Computed values

Formula, Space group, Case, Functional, Remark, Result
(010)-oriented monoclinic HfO₂ between two (001)-oriented TiN electrodes with O added at an areal density of 7.5 nm⁻², -, N atom (bonded to 5 Ti at 1.98 to 2.42 Å; 0.3 Å into the electrode from the electrode's outer plane) in a stack, LAK ΔSCF on r²SCAN geometries, atoms' shifts narrowly missed their lab check; one small model of the interface, "N 1s binding energy relative to the Fermi level, calibrated to one measured line 396.04 eV; N 1s binding energy shift relative to the average peak position in the electrode interior -0.96 eV"
"Si(100)-(2×1), with one OH and one H on each dimer, and every OH on the same side of the row", -, "etch step (*Si)2(*SiH)Si(OH) + HF(g) + H2O(g) → (*Si)2(*SiH)SiF + H2O(g) + H2O(g) (HF replacing OH, with H2O as the proton's relay), 1.18 nm² cell", RPBE//r²SCAN+rVV10, not checked against measurements, initial-state coadsorption energy E_coads for both molecules (negative values indicate binding) -0.72 eV; reaction energy at infinite separation of both reactants and products -0.39 eV; energy of the adsorbed product state with respect to the separated reactants -0.49 eV; energy change on desorption of both gaseous products 0.10 eV
"substitutional hydrogen on an oxygen site, H_O, in amorphous indium gallium zinc oxide (In:Ga:Zn = 1:3:6)", -, "Fermi level at the conduction band minimum, against ½O2 and ½H2", HSE06 (relaxed in HSE06), "a learned potential made the glass; not checked against measurements; some of its traps are shallow in r2SCAN, and may ionise in a larger cell", standard deviation of the defect formation energy across sites (q = -1) 0.34 eV
the aqueous equilibrium [Rh(OH)(H2O)5]²⁺ ⇌ [Rh(OH)2(H2O)4]⁺ + H⁺, -, -, ωB97M-V/C-PCM//B3LYP-D4 with no outer waters and a literature proton hydration energy, the same calculation in ωB97M-V/SMD missed its lab check, −log Ka at 25 °C -4.8
Al (fcc) sigma-7 (321)[1̄11] symmetric tilt grain boundary with Pb solute, -, "substituting for Al 1.2 Å from the boundary plane, one solute atom per 1.19 nm²", DFT (r2SCAN), this method missed its lab check, E_seg relative to a substitutional site in bulk Al (negative if bound) -1.00 eV
Al(CH₃CH(CH₂)CH₃)3* + RhCl(CO)₂* → Al(CH₃CH(CH₂)CH₃)3Cl* + Rh(CO)₂* on the Al/Rh-terminated RhAl(110) surface, -, -, RPBE//rev-vdW-DF2, "only an estimate, as no saddle converged", Ea relative to separately adsorbed reactants 1.24 eV
an adlayer of CHC on Si-terminated hexagonal MoSi2(10-11), -, 1.07 nm² cell, rev-vdW-DF2, the surface itself rearranges, "electron work function at a surface coverage of 14.1 nm⁻² 3.22 eV; Δq_Bader per adsorbate (mean, negative for electron gain) at 14.1 nm⁻² -1.85 e"
SiHCl₃ adsorbed on the clean Cu(111) surface, -, "coverage 1.14 per nm², intact", r²SCAN+rVV10, "at best metastable, as a reacted form is lower in r2SCAN+rVV10", "net charge of the adsorbed species by Bader partitioning -0.03 e; adsorbate-induced work-function shift, Δφ -0.78 eV"
MoO₂Br₂ (molybdenum dibromide dioxide), Cc, -, rev-vdW-DF2, has imaginary modes, volume per atom 22.8 A^3/atom
amorphous SiO2 with 4.1 OH per nm², -, "reaction O-[C5H13O2Si]* + HfI4 → O-HfI3* + [C5H13O2Si]I at a full inhibitor layer of trimethoxy(propyl)silane (bound by Si(nPr)(OMe)3 + H* → SiC5H13O2* + CH4O; 2.8 per nm²), less one molecule per cell,, 1.45 nm² cell, gas at 10 Pa", transition-state theory on r²SCAN+rVV10, not checked against measurements; one patch of a glass that a learned potential made; the slab has a lower form; with estimated vibrations, "log10 of the frequency factor for reaction of the adsorbed molecule in s⁻¹ at 250 °C 13.1; log10 of the first-order rate constant for reaction of the adsorbed species, in s⁻¹, at 250 °C -8.6"
an extra Ba atom in hydrogenated amorphous silicon carbonitride (SiCN:H) with 39% H, -, mean over cells' lowest sites, r²SCAN+rVV10 on r²SCAN geometries, not checked against measurements; the glass is a bond-switching model, transition level (2+/0) above Ev 1.55 eV
C54 TiGe2, Fddd, with a the shortest axis and c the longest, RPBE + Boltzmann transport, the same calculation in r2SCAN missed its lab check, a-axis phonon-limited resistivity at 673 K 36.3 μΩ·cm; phonon-limited electrical resistivity along b at 673 K 43.0 μΩ·cm; phonon-limited electrical resistivity along c at 673 K 38.0 μΩ·cm; direction-averaged phonon-limited resistivity at 673 K 38.9 μΩ·cm
w-ZnO:Ca with Ca at 4.17% of cation sites, -, "stress-free, one quasi-random Zn46Ca2O48 cell, single domain", hybrid DFT (HSE06), the same calculation in r2SCAN+rVV10 missed its lab check, "piezoelectric coefficient d33 11.5 pm/V; piezoelectric coefficient d31 -5.4 pm/V; piezoelectric coefficient d15 -10.3 pm/V; piezoelectric strain coefficient d33,f of a laterally clamped film, along c 5.96 pm/V"
"a-C:H (36 at.% H, C₉₆H₅₄)", -, "one N2 molecule, at one cell's lowest site, centred 2.69 Å from the nearest atom of the undisturbed glass, closest contact N to H 2.62 Å", PBE0-D3(BJ) on r²SCAN+rVV10 geometries, "not checked against measurements; the glass is a bond-switching model; for the intact gas, which may also react with the glass", "incorporation energy E_inc (free-gas reference, negative means bound) -0.28 eV"
SiH3(NMe2) adsorbed on amorphous Si3N4 with 4.3 NH2 and 4.3 NH per nm², -, "coverage 0.86 per nm², intact", RPBE-D3//r²SCAN+rVV10, "not checked against measurements; one small patch, and a learned potential made the glass; the surface is metastable, as it has a lower form", adsorption energy E_ads (negative = exothermic) -0.61 eV
Ge DB backed by three Ge atoms near the Ge(001)/GeO₂ interface, -, "0.9 Å into the Ge from interface 1, total charge +1, reaction: Ge-H + H on an anion → bare Ge + H2", hybrid DFT (HSE06), one path at one site in one model; not checked against measurements, "reaction energy, ΔE 1.36 eV"